Calculated properties

Q: What does B2GP-PLYP-D3(BJ)//ωB97X-D3(BJ) give for the gas-phase dissociative ionization e⁻ + CrCpF → CrCp⁺ + F + 2 e⁻ (remark: not checked against measurements)?
A: The thermodynamic threshold (T = 0 K) is 11.91 eV.

Q: What does HISS give for an O vacancy paired with H at an interstitial site in m-hafnium oxide (O site with Hf coordination number 3 and average bond distance 2.08 Å, supercell moment 0 μB for charge +3, 1 μB for charge +2) (remark: one charge is never the lowest (negative U); the pair isn't bound at some charges; the host also self-traps holes; such values missed their lab check)?
A: The vertical PL energy, valence band hole captured by the defect at q = +2 is 2.78 eV and the vertical hole photoionization energy of the defect in charge state +3 is 5.49 eV.

Task: estimate the r2SCAN+rVV10 result for HfO2:(Y,V) in the polar Pca2₁ phase, on 3.12% and 3.12% of cation sites respectively (zero external stress, single Hf30YVO64 SQS cell, lowest-lying free (unconstrained) switching path found, 32-f.u. cell) (remark: not checked against measurements; the saddle is unconfirmed).
Answer: energy barrier for polarization reversal 46.4 meV per formula unit

Q: What does ωB97M-V//r2SCAN+rVV10 give for the reaction Al* + F* + iPrOH(g) → Al(OiPr)* + HF(g) at a top Al atom (originally bonded to 6 F) on six-coordinate site of α-AlF3(01-12) (periodic surface cell, 1.92 nm² in area) (remark: not checked against measurements)?
A: The reaction energy of ligand uptake is -0.15 eV.

Task: estimate the LAK on r2SCAN geometries result for the F-43m InP host with nitrogen incorporated at 1.56% of the phosphorus lattice positions (3.1×10²⁰ cm⁻³) (periodically arranged neutral impurities, cell dimensions from r2SCAN+rVV10 for the undoped crystal, no spin-orbit interaction) (remark: not checked against measurements).
Answer: theoretical energy gap of the pure host crystal 1.606 eV and theoretical minimum filled-to-empty band gap E_gap of the doped material across the Brillouin-zone sampling points 1.256 eV

Task: estimate the DFT-r2SCAN result for polar orthorhombic (Pca21) HfO2 with Y on 6.25% of the cation sites and Ta on 6.25% of the cation sites ((001) film at +2% biaxial strain, one quasi-random Hf28Y2Ta2O64 cell, lowest unconstrained path found for polarization reversal in 32 formula units) (remark: not checked against measurements; the path passes a structure below both polar states; its saddle is one of uniform reversal).
Answer: energy barrier for polarization reversal 4.0 meV per formula unit

Q: What does DD-PBE0 on HSE06 geometries give for C at an interstitial site in monoclinic gallium oxide (charge +1, spin 1/2, about C1 symmetry, nucleus: Ga with 3 O at 1.82 to 1.86 Å and 1 C at 1.89 Å, 1.89 Å from the atom with the most spin) (remark: this charge is never the stable one; the sign means little, as η is near 1)?
A: The ⁶⁹Ga quadrupole coupling constant is -34.4 MHz.

Task: estimate the HISS result for an O vacancy near the interface of monoclinic HfO2(001) on amorphous SiO2 (0.6 Å into the amorphous SiO2 from interface 1) (remark: one site in one model; one charge is only metastable; the same calculation in HSE06 missed its lab check).
Answer: E_t − E_V (-1/-2, m-HfO2) 6.90 eV